| Compound | Space group | System | Method | Remark | Result |
|---|---|---|---|---|---|
| ZnHfO3 | #148 | - | DFT (LDA) | doubtful | hole effective mass (harmonic mean over directions) 1.593 m₀ |
| C2Cl4N3P | #63 | at a pressure of 1 GPa | r2SCAN+D4 | - | hole effective mass (harmonic mean over directions) 1.629 m₀ |
| Cs3ClBr2 | #164 | - | TPSS | doubtful | hole effective mass (harmonic mean over directions) 2.416 m₀ |
| IrPTe | #14 | - | vdW-DF2 | - | hole effective mass (harmonic mean over directions) 0.382 m₀ |
| GdYO4 | #8 | same cell size and shape as LuYO4 | DFT (r2SCAN) | doubtful | hole effective mass (harmonic mean over directions) 2.073 m₀ |
| CaPAsO6 | P312 | on the lattice of CaSbAsO6 | vdW-DF | doubtful | hole effective mass (harmonic mean over directions) 4.375 m₀ |
| Pb2NiF6 | #164 | - | DFT (PBEsol) | doubtful | hole effective mass (harmonic mean over directions) 7.690 m₀ |
| α-CdP2 | - | at a pressure of 2 GPa | GLLB-SC | - | hole effective mass (harmonic mean over directions) 0.581 m₀ |
| Cu2CdSiTe4 | #40 | - | DFT (r2SCAN) | - | hole effective mass (harmonic mean over directions) 0.198 m₀; median optical excitation energy 3.494 eV; energy relative to the ordered I-42m structure 29.51 meV atom⁻¹ |
| anti-Ruddlesden–Popper Ca4As2O | - | - | GLLB-SC | - | hole effective mass (harmonic mean over directions) 0.432 m₀ |
| SrHgGeSe4 | #40 | at a pressure of 1 GPa | HLE16 | - | hole effective mass (harmonic mean over directions) 0.864 m₀ |
| NaCaLuH6 | #174 | - | BEEF-vdW | - | hole effective mass (harmonic mean over directions) 1.724 m₀ |
| C8H18N2Te4 | C2/m | at 0.5 GPa | r2SCAN+D3(BJ) | - | hole effective mass (harmonic mean over directions) 2.147 m₀ |
| SrCaCu4O4 | #119 | strained +6.75% in shear between [100] and [001] | DFT (LDA) | doubtful: the cells may differ in a second way, such as a distortion that only some of them made, so their differences needn't come from the stated change | hole effective mass (harmonic mean over directions) 0.902 m₀ |
| ScSiGeTaO8 | #119 | +0.8% (001) biaxial strain | r2SCAN+rVV10 | - | hole effective mass (harmonic mean over directions) 2.906 m₀ |
| Pb3O4 | #55 | +1% (001) biaxial strain | DFT (PBEsol) | - | hole effective mass (harmonic mean over directions) 0.465 m₀; E_strained − E_unstrained 0.832 meV atom⁻¹; average of the two in-plane principal stresses (tension taken as positive) 0.774 GPa |